tetragonal CrPdGeO6 [P42nm, no. 102] by r2SCAN and PBEsol+U (remark: signs depend on the cell's orientation) => piezoelectric modulus d15 -0.6 pC/N, piezoelectric modulus d31 -0.4 pC/N, piezoelectric modulus d33 0.6 pC/N
monoclinic silver zirconium vanadium oxide AgZrVO5 [C2/c, no. 15] by r2SCAN (remark: has imaginary modes) => minimum phonon frequency (negative if imaginary) -51 cm⁻¹, highest lattice vibrational frequency 946 cm⁻¹, highest zone-centre LO frequency 918 cm⁻¹
hexagonal ordered WSe1.5S0.5 [P-6m2, no. 187] by r2SCAN+rVV10 => average linear thermal expansion coefficient at 100 K 5.0 ppm/K, average linear thermal expansion coefficient at 200 K 6.9 ppm/K, average linear thermal expansion coefficient at 300 K 7.4 ppm/K, average linear thermal expansion coefficient at 400 K 7.6 ppm/K, average linear thermal expansion coefficient at 500 K 7.7 ppm/K, average linear thermal expansion coefficient at 700 K 7.8 ppm/K
orthorhombic MnZnGeO4 [Pnma, no. 62] by r2SCAN+U => mean linear CTE at 300 K 10.3 ppm/K, linear thermal expansivity α averaged over the range 300–1000 K 11.5 ppm/K, direction-averaged linear thermal expansivity at 300 K from a full quasi-harmonic calculation 10.8 ppm/K, mode-averaged Grüneisen parameter ⟨γ⟩ at T = 300 K 1.38, thermal pressure coefficient γV at 300 K 3.8 MPa/K, ΔVZP/V_static 0.73 % of volume